First-principles data

Calculations on Tl on Ga's site at the intrinsic stacking fault on (111) in GaAs (F-43m) (charge 0) with r2SCAN (VASP) (remark: not checked against measurements) yield a segregation energy at the site closest to the fault plane (negative = bound) of -0.038 eV.

Calculations on substitutional Ta on the Al sublattice at an anti-phase boundary on (110) in RuAl (Pm-3m, No. 221) (1/2[1-11] translation, with the structure then moved off ideal parallel to the fault plane) with r2SCAN meta-GGA (remark: not checked against measurements) yield a segregation energy at the site closest to the fault plane (negative = bound) of 0.249 eV and a minimum segregation energy among sites near the fault, negative if attractive of -0.003 eV.

With rev-vdW-DF2, we obtain for one copper atom incorporated on the cobalt sublattice of CoSi at 3.0 Å below the Co/Si-terminated (100) face (remark: this method missed its lab check on pure metals) a segregation energy ΔE_seg referenced to a like site 4.3 Å beneath the surface (negative values favour this site) of -0.14 eV.

With HSE06 on r2SCAN geometries (VASP), we obtain for Ge substituting for C at the (0001) stacking fault, (4,1) in Zhdanov notation, in SiC (P63mc, No. 186) (4H, Zhdanov sequence towards the Si face, q = 0) (remark: not checked against measurements) a ΔE_seg = E(site nearest fault plane) − E(bulk hexagonal site) of 0.015 eV and an E_seg (lowest-energy site near the SF vs. bulk h site, negative = bound) of -0.012 eV.

Calculations on cadmium on a zirconium site at an I2-type (0001) stacking fault in Zr (P63/mmc, No. 194) with RPBE on r2SCAN geometries (remark: not checked against measurements) yield a segregation energy at the site closest to the fault plane (negative = bound) of -0.130 eV and a minimum segregation energy among sites near the fault, negative if attractive of -0.142 eV.

Calculations on silver on a cadmium site at an I2-type (0001) stacking fault in CdS (P63mc, No. 186) (in the q = -1 charge state) with HSE06 on r2SCAN geometries (remark: not checked against measurements) yield a dopant segregation energy at the site closest to the fault plane, taken from the side of the polar fault with the lower dopant energy, negative values meaning segregation is favored of 0.023 eV and a minimum segregation energy over sites near the planar fault, for the side of the polar fault on which the defect has the lower energy, negative if bound to the fault of -0.002 eV.

With r2SCAN meta-GGA, we obtain for substitutional Co on the Ni sublattice at an anti-phase boundary on (110) in NiAl (Pm-3m, No. 221) (1/2[1-11] translation, with the structure then moved off ideal parallel to the fault plane) (remark: not checked against measurements) a segregation energy at the site closest to the fault plane (negative = bound) of 0.151 eV and a minimum segregation energy among sites near the fault, negative if attractive of -0.014 eV.

With RPBE on r2SCAN geometries, we obtain for As replacing Al at the peak of the γ-surface path for a 1/6[11-2] displacement on (111) in Al (Fm-3m, No. 225) (remark: not checked against measurements) a segregation energy at the site closest to the fault plane (negative = bound) of -0.135 eV.